Simulation summary

Compound & Symmetry & Functional & Cell volume per atom [Å^3/atom] \\
\hline
orthorhombic Mn$_{2}$Ir & #65 & r2SCAN meta-GGA & 14 \\
monoclinic CsPdThCl$_{7}$ & #6 & r²SCAN+rVV10 & 30 \\